alpha-Al$_2$O$_3$ (R$\bar{3}$c), substitutional Ga impurity at the Al site adjacent to a substitutional Mg impurity at the Al site, charge 0, spin 1/2, about C1 symmetry, nucleus: O with 4 Al at 1.88 to 2.03 Å, 2.48 Å from the atom with the most spin | HSE06 | ¹⁷O principal hyperfine coupling constant (smallest in magnitude) 5.77 MHz | intermediate-magnitude principal value of the ¹⁷O hyperfine tensor 5.87 MHz | principal component of A(¹⁷O) with the largest absolute value -70.9 MHz | core spin-polarisation contribution to A$_{iso}$(¹⁷O) 21.3 MHz
interstitial-type H defect near the boundary of non-crystalline Al$_2$O$_3$ on non-crystalline Si$_3$N$_4$, 4.6 Å into the amorphous Al2O3 from interface 1, bonded to 1 O at charge +1, bonded to 1 Al at charge -1 | HSE06 (remark: one site in one model; one charge is only metastable; the H stays a proton, with its electrons on the stack's own atoms; this method missed its lab check) | thermodynamic charge-state transition energy (0/-1) measured from the valence band top of amorphous Si$_3$N$_4$ -0.23 eV | CTL (0/-1) depth below the a-Si$_3$N$_4$ CBM 4.67 eV | thermodynamic charge-state transition energy (0/-1) measured from the valence band top of amorphous Al$_2$O$_3$ 2.18 eV | CTL (0/-1) depth below the a-Al$_2$O$_3$ CBM 3.25 eV
amorphous Ga-Zn-O with Ga:Zn = 1:1, O atom (bonded to 3 Ga and 1 Zn; 2.93 Å from the defect) at an O vacancy holding one H (charge +1; as H on metal; the missing O was bonded to 2 Ga and 1 Zn; nearest metals Ga at 1.8 Å, Ga at 2.7 Å, Zn at 3.0 Å, Zn at 3.5 Å and Ga at 3.6 Å) | HSE06 on r2SCAN geometries (remark: such values missed their lab check; a learned potential made the glass) | ¹⁷O quadrupolar coupling constant C_Q 3.37 MHz
the reaction SiH2I2* → SiH2I* + I* on Si-terminated CoSi2(111) precovered with 9.0 Cl per nm², 1.12 nm² cell | harmonic transition-state theory on RPBE//rev-vdW-DF2 (remark: the surface itself rearranges; may include a further rebuilding of the surface; only an estimate, as no saddle converged) | log10 of the reactive uptake coefficient at 300 °C, excluding site blocking by the layer -36.7
HfSSe-on-ZrS$_2$ bilayer, with the HfSSe layer ordered Se-Hf-S upward, going from AbC AcB to AbC BaC stacking by sliding, sites lettered from the bottom, anions in capitals, strained to a common lattice | LDA (remark: not checked against measurements) | theoretical interlayer shear strength, sliding out of AbC AcB stacking 302 MPa
clean Pt(111), Al atom (in C4H10AlO; bonded to O and C, and to 2 Pt of the surface) of the adsorbed product of the step AlMe2(OiPr) → AlMe(OiPr)* + Me*, coverage 0.94 per nm² | PBEsol ΔSCF on r2SCAN+rVV10 geometries (remark: not checked against measurements; the program warned about the relaxation's electronic state; the product may have lower forms) | core-level Al 2p3/2 binding-energy shift (relative to Al bonded to O and 2 C in gaseous AlMe2(OiPr), after adding the adsorbate-free surface's work function) -1.12 eV
clean Co(0001), surface Co atom (bonded to H and 9 Co, and to C of the adsorbate; 0.1 Å above the adsorbate-free surface's top heavy atom) beside intact adsorbed AlEt3, coverage 1.19 per nm² | RPBE ΔSCF on r2SCAN+rVV10 geometries (remark: its lab check passed, but had no case like this; partly dissociated, with a bond stretched by over 18%; its calibration, in a metal, may not carry over; at best metastable, as a reacted form is lower; about the mean of a spin-split line) | Co 2p3/2 core-level binding energy relative to E$_F$ (calibrated against one experimental peak) 778.14 eV
amorphous In-Ga-Zn oxide (In:Ga:Zn = 3:2:1), H atom (neighbours Ga at 1.58 Å (which has 3 O), In at 2.22 Å (5 O); nearest O at 2.62 and 2.65 Å; H at 2.17 Å) at an O vacancy holding two H (charge 0; as two H on metals; the missing O was bonded to 2 In and 1 Ga; nearest metals Ga at 2.0 Å, In at 2.0 Å, In at 2.2 Å, Ga at 3.2 Å and Ga at 3.4 Å) | LAK on r2SCAN geometries (remark: such values missed their lab check, which had only other elements; a learned potential made the glass) | ²H quadrupolar coupling constant (C_Q) 0.069 MHz | asymmetry η$_Q$ of the quadrupole coupling tensor 0.26
F-43m AlSb host with tellurium incorporated at 3.12% of the antimony lattice positions (5.4×10²⁰ cm⁻³), periodic array of neutral dopants, at the undoped r2SCAN+rVV10 lattice, no spin-orbit coupling | HSE06 on r2SCAN geometries (remark: this method missed its lab check; the sampled k-points may miss some valleys) | m*$_{opt}$ (undoped host + jellium, same electron concentration) 0.402 m₀ | unscreened ω$_p$ of the jellium-compensated pristine host at equal electron concentration 1.35 eV
(101) surface of α-cristobalite SiO$_2$ with a single-silanol density of 4.9 nm⁻², C atom (in C4H10AlO3; bonded to 2 H, C and Al) of the adsorbed product of the step O-AlEt2* + O3 → O-AlEt(OOOEt)* (earlier: AlEt3 monomer binds at O-H and loses Et as C2H6), coverage 0.61 per nm² | r2SCAN ΔSCF on r2SCAN+rVV10 geometries (remark: its lab check passed, but had no case like this; the product may have lower forms) | C 1s BE (vs. E$_{vac}$ of the adsorbate-free surface, one-point calibration to experiment) 288.94 eV
ordered Hf$_{0.5}$Zr$_{0.5}$O$_2$ (Pc), substitutional Au impurity at the Hf site, net spin 0 μB at charge +1 and 1 μB at charge 0 | HSE06 (remark: such energies were too low in their lab check) | vertical transition energy for radiative electron capture, initial charge state +1 2.60 eV
wurtzite AlN (P63mc), Sb on N's site, charge +1, spin 1/2, about C3v symmetry, nucleus: Al with 4 N at 1.88 to 1.89 Å, 4.56 Å from the atom with the most spin, mean of 6 alike | HSE06 | ²⁷Al nuclear quadrupole coupling constant (NQCC) 0.93 MHz | asymmetry of the EFG tensor 0.74 | ∫(ρ↑ − ρ↓) dV over the atom's Voronoi cell 0.002 electrons
Cu (Fm-3m), Ni-N pair (Ni on Cu's site and interstitial N), 108-site supercell | r2SCAN (remark: not checked against measurements) | E$_{bind}$ for the most energetically favourable geometry found (positive if bound) 0.365 eV
amorphous InGaZnO$_4$ with a surface OH density of 6.9 nm⁻², band of the In-O stretch of OH bonded to Hf and In (one mode per cell) at the reacting site after the step O-HfCl3* + H2O → O-HfCl2(OH)* + HCl (earlier: HfCl4 binds at O-H and loses Cl as HCl), 1.2 nm² cell | PBEsol (remark: not checked against measurements; one small patch, and a learned potential made the glass; other bonds also changed, which the equation doesn't show; the product may have lower forms) | per-cell infrared absorption intensity for light polarized normal to the surface 16 km/mol
β-Si$_3$N$_4$(0001) functionalized with NH$_2$ at 6.0/nm² and NH at 6.0/nm², band of the antisymmetric Si-N stretch of NH bonded to two Si (one mode per cell) at the reacting site before the step N-H* + Si(nPr)Cl3 → N-Si(nPr)Cl2* + HCl, 1.5 nm² cell | r2SCAN+rVV10 (remark: such values missed their lab check in r2SCAN+rVV10; less sure, as it couples to atoms that were held) | harmonic normal-mode frequency 948 cm⁻¹
amorphous In-Zn-O with In:Zn = 1:5, Zn atom (bonded to 4 O; 3.21 Å from the defect) at an O vacancy (charge 0; the missing O was bonded to 4 Zn; nearest metals Zn at 1.7 Å, Zn at 1.8 Å, Zn at 1.9 Å, Zn at 2.1 Å and Zn at 3.2 Å) | HSE06 on r2SCAN geometries (remark: such values missed their lab check; a learned potential made the glass; it may ionize in a larger cell) | C_Q(⁶⁷Zn) -14.1 MHz
monoclinic HfO$_2$ (P2$_1$/c), substitutional C impurity at the O site adjacent to a substitutional La impurity at the Hf site, on the O site with 4 Hf neighbours at a mean 2.20 Å, net spin 1 μB at charge -2 and 0 μB at charge -3, in a metastable form at charge -3 | HSE06 (remark: the pair isn't bound at some charges; such values missed their lab check) | relaxation energy in charge state -2, from the equilibrium geometry of charge state -3 0.95 eV | Huang-Rhys parameter for charge state -2, from the relaxed geometry of charge state -3 29 | effective phonon frequency ħΩ for charge state -2 in the -2/-3 configuration coordinate diagram 26 meV | relaxation energy in charge state -3, from the equilibrium geometry of charge state -2 0.93 eV | Huang-Rhys parameter for charge state -3, from the relaxed geometry of charge state -2 27 | effective phonon frequency ħΩ for charge state -3 in the -2/-3 configuration coordinate diagram 27 meV
gaseous AlMe(hfac), name: (hexafluoroacetylacetonato)(methyl)aluminium | binary-encounter-Bethe (BEB) theory on G0W0 levels//ωB97X-D3(BJ) (remark: not checked against measurements) | 8 eV total electron ionisation (EI) cross-section 0.0346 Å² | 10 eV total electron ionisation (EI) cross-section 0.220 Å² | 12 eV total electron ionisation (EI) cross-section 0.520 Å² | 15 eV total electron ionisation (EI) cross-section 1.49 Å² | 20 eV total electron ionisation (EI) cross-section 5.24 Å² | 30 eV total electron ionisation (EI) cross-section 12.6 Å²
In vacancy in the interfacial region of pseudomorphic In$_{0.5}$Ga$_{0.5}$As on InP(001), 5.1 Å into the In0.5Ga0.5As from interface 1, at a site bonded to 4 As | HISS (remark: one site in one model; a metastable level in HSE06; the same calculation in HSE06 missed its lab check) | trap energy E$_T$ − E$_V$ for the -1/-2 transition, with respect to the In$_{0.5}$Ga$_{0.5}$As valence band 0.53 eV
zinc-blende InAs (F-43m), W on In's site, charge +1, 2 unpaired electrons, no free-carrier scattering, 1e20 defects/cm³ | PBEsol (partly with r2SCAN force constants) + T-matrix and Boltzmann transport (remark: the same calculation in r2SCAN missed its lab check on dopants that give free carriers; leaves out scattering by the defect's spin or reorientation; the host's gap nearly or wholly closes in this functional) | LTC at 300 K with the defect modelled solely by its mass difference ΔM 16.6 W/m·K
clean Al(111), ordered monolayer of the amine C6H7N (R-NH2 → RNH2*, R = phenyl), 4.84 molecules per nm², 2 per cell | r2SCAN+rVV10 on rev-vdW-DF2 geometries (remark: not checked against measurements) | bare-surface work function Φ$_0$ 4.16 eV
Ru (P6$_3$/mmc), ordered substitutional alloy with Mn occupying 1/16 of the Ru sites, neutral Ru15Mn cell of symmetry P-6m2, in tension along [0001], other stresses relaxed | RPBE | σ$_{true}$ at 11% tensile strain 32.9 GPa | σ$_{true}$ at 12.5% tensile strain 32.3 GPa | σ$_{true}$ at 15% tensile strain 31.8 GPa
fluorinated wurtzite ZnO(0001), with 5.6 bridging F per nm², etch step *ZnF2 + *O + HF(g) + H2O(g) → *ZnF2-F + *O-H + H2O(g), where F is shared with Zn and Zn (HF splitting its H-F bond over ZnF2 and O, with H2O as the proton's relay), 1.08 nm² cell | ωB97M-V//r2SCAN+rVV10 (remark: not checked against measurements; a higher saddle may lie on the way; the barrier may be largely the molecule's release from another site; the polar slab has an unscreened field) | energy barrier from the adsorbed state 1.33 eV | TS energy relative to separated reactants -0.65 eV
Cu(CH3C(O)CHC(CH2)O)(acac) adsorbed on Al/Cu-terminated η2-CuAl(001) (axes b < c < a), acac: acetylacetonate | RPBE//rev-vdW-DF2 (remark: the same calculation in rev-vdW-DF2 missed its lab check) | formation energy relative to Cu(s), CH$_4$(g), H$_2$O(g) and H$_2$(g) 10.88 eV
amorphous In-Zn-O with In:Zn = 1:2, Zn atom (bonded to 4 O; 3.41 Å from the defect) at an O vacancy (charge 0; the missing O was bonded to 1 In and 2 Zn; nearest metals Zn at 1.6 Å, Zn at 1.6 Å, In at 1.9 Å, Zn at 3.3 Å and Zn at 3.4 Å) | r2SCAN (remark: not checked against measurements; a learned potential made the glass; with the core hole its sign may differ) | initial-state Zn 1s core-level shift (CLS) from the mean Zn binding energy in the defect-free film 0.05 eV | initial-state contribution to the Zn 1s binding energy shift, referenced to the same atom with no defect present -0.01 eV
clean Ta(110), F atom (bonded to 3 Ta of the surface; one of 4 alike) of reacted hexafluorobutadiene (split into 4 × F (on Ta) and C4F2 (on Ta)), coverage 0.81 per nm² | r2SCAN+rVV10 (remark: other products may be lower) | shortest adsorbate–surface F–Ta distance 2.18 angstrom | maximum bond length r$_{max}$(F–Ta_surf) 2.26 angstrom | z coordinate relative to the highest non-hydrogen atom of the slab without adsorbate 1.5 angstrom
Ca-segregated Mo(001)/TiN(001) coincidence interface, one solute atom per 0.79 nm², matched at 8:9 surface cells, rotated by 45°, TiN strained by -0.7% and -0.7% | r2SCAN (remark: not checked against measurements; an idealized interface, with no sites tried inside the TiN) | impurity segregation energy from substitutional solution in bulk molybdenum, energetically most favourable site (negative if bound) -2.53 eV
an O vacancy with 2 N in place of 2 O beside it near the interface of amorphous SiO2 on amorphous InGaZnO4 (model 2), 1.3 Å into the amorphous InGaZnO4 from interface 2 | HSE06 (remark: one site in one model; the defect moves or rebonds away from this site; this method missed its lab check) | isotropic N-14 hyperfine coupling constant of the atom with the largest spin density, charge state +5 24.0 MHz
cubic Y$_2$O$_3$ (Ia$\bar{3}$), substitutional Hf impurity at the Y site adjacent to the Y vacancy, charge -1, spin 1/2, on the Y site with 6 O at a mean 2.28 Å and the Y site with 6 O at a mean 2.28 Å, about C1 symmetry, nucleus: Hf with 6 O at 1.98 to 2.27 Å, part of the defect, 5.67 Å from the atom with the most spin | DD-PBE0 on HSE06 geometries (remark: this charge is never the stable one; the isotropic part lacks core polarization) | ¹⁷⁷Hf isotropic hyperfine parameter a$_{iso}$ -0.02 MHz | axial part (A∥ − A$_{iso}$)/2 of the ¹⁷⁷Hf hyperfine tensor 0.02 MHz
amorphous In-Ga-O with In:Ga = 1:1, Ga atom (bonded to 4 O; 3.43 Å from the defect) at an O vacancy (charge 0; the missing O was bonded to 3 In and 1 Ga; nearest metals In at 1.7 Å, In at 2.0 Å, In at 2.4 Å, Ga at 2.4 Å and Ga at 3.4 Å) | r2SCAN (remark: not checked against measurements; a learned potential made the glass; with the core hole its sign may differ) | initial-state Ga 1s core-level shift (CLS) from the mean Ga binding energy in the defect-free film 0.03 eV | initial-state contribution to the Ga 1s binding energy shift, referenced to the same atom with no defect present -0.07 eV
bixbyite-structure In$_2$O$_3$(111) fluorinated to 3.4 F per nm², ligand transfer F* + HCOOH → HCOO* + HF, which hands HCOO to a top In atom (originally bonded to 3 O and 3 F), 1.78 nm² cell | r2SCAN+rVV10 (remark: not checked against measurements; the reagent may bind far more strongly at the surface's O) | adsorption energy before reaction (negative if bound) -1.04 eV
(010)-oriented β-Ga$_2$O$_3$ with a hydroxylated surface (terminal OH: 5.8 × 10¹⁴ cm⁻², bridging OH: 5.8 × 10¹⁴ cm⁻²), surface Ga atom (bonded to 3 O, and to N of the adsorbate; 1.6 Å below the adsorbate-free surface's top heavy atom) beside the adsorbed product of the step OH* + N2H4 → NHNH2* + H2O, coverage 0.73 per nm² | r2SCAN on r2SCAN+rVV10 geometries (remark: the product may have lower forms) | net Bader charge of the gallium atom in the ground state 1.82 e | QTAIM charge of Ga in the presence of the core hole, including the hole's charge 2.21 e